Simulation summary

W₂As₃ [C2/m, No. 12], neutral arsenic-on-tungsten antisite (AsW) (6-fold site), 30-atom simulation cell, As-rich chemical potentials; DFT-PBEsol; defect formation energy 1.9 eV
InGa₂P₃ [P6₃mc, No. 186], neutral indium vacancy (VIn), relative to the pure elements, supercell of 36 atoms; PBEsol+D3(BJ) (remark: doubtful: it includes the strain energy of another functional's geometry); defect formation energy 3.9 eV
zinc-blende Si₀.₅Ge₀.₅, neutral fluorine interstitial (Fᵢ), 32-atom simulation cell, Ge-rich chemical potentials; DFT-PBE (remark: doubtful: it includes the strain energy of another functional's geometry); defect formation energy -1.0 eV
CsInMoWO8 [P3m1], neutral Cs interstitial, 36-atom cell, from the pure elements; DFT-PBEsol (remark: doubtful: it includes the strain energy of another functional's geometry); defect formation energy -1.5 eV